Calculations on a loss peak (mostly the bend of OH bonded to Hf and Si) in the infrared difference spectrum (after less before, reacting groups only, field normal to the surface, 20 cm-1 line width) of the step O-HfBr3* + H2S → O-HfBr2(SH)* + HBr (earlier: HfBr4 binds at O-H and loses Br as HBr) on α-cristobalite SiO2(101) slab bearing 4.9 single silanols (≡Si-OH) per square nanometer of surface (1.6 nm² cell) with r²SCAN+rVV10 (remark: not checked against measurements; the product may have lower forms) yield an infrared (IR) absorption intensity lost per simulation cell, as for one line of the same height of 99 km/mol.
Calculations on a loss peak (mostly the O-H stretch of OH bonded to Hf) in the infrared difference spectrum (after less before, reacting groups only, field normal to the surface, 20 cm-1 line width) of the step O-H* + MoF6 → O-MoF5* + HF on hydroxylated monoclinic HfO2(-111) slab carrying 2.3 bridging and 2.3 terminal OH groups per square nanometer (1.3 nm² cell) with r²SCAN+rVV10 (remark: not checked against measurements; other bonds also changed, which the equation doesn't show; the product may have lower forms) yield an infrared (IR) absorption intensity lost per simulation cell, as for one line of the same height of 13 km/mol.
With r²SCAN+rVV10, we obtain for a loss peak (mostly the antisymmetric deformation of CH3 bonded to C) in the infrared difference spectrum (after less before, reacting groups only, field normal to the surface, 20 cm-1 line width) of the step Et* + H* → C2H6 (earlier: C2H6 dissociates at a bond to H) on adsorbate-free Ir(111) (1.0 nm² cell) (remark: not checked against measurements; the product may have lower forms) an infrared (IR) absorption intensity lost per simulation cell, as for one line of the same height of 2.6 km/mol.
Calculations on a loss peak (mostly the N-H stretch of hydrogen-bonded NH2 bonded to Hf and Si; the lower in wavenumber of 2 such) in the infrared difference spectrum (after less before, reacting groups only, field normal to the surface, 20 cm-1 line width) of the step N-HfCl2(NH2)* + NH3 → N-HfCl(NH2)2* + HCl (earlier: HfCl4 binds at N-H and loses Cl as HCl, then NH3 replaces the grafted group's Cl with NH2, releasing HCl) on β-Si3N4(0001) with 6.0 NH2 and 6.0 NH per nm² (1.5 nm² cell) with r²SCAN+rVV10 (remark: not checked against measurements; the product may have lower forms) yield an infrared (IR) absorption intensity lost per simulation cell, as for one line of the same height of 11 km/mol.